Calculated properties

When CsKMgS2 [P-4m2] is calculated with DFT (r2SCAN) (remark: without LO-TO splitting), the highest zone-center phonon frequency is 278 cm⁻¹.
We ran DFT (PBE) on SnHfO4 [P-421m] (remark: without LO-TO splitting) and found that its highest zone-center phonon frequency is 748 cm⁻¹.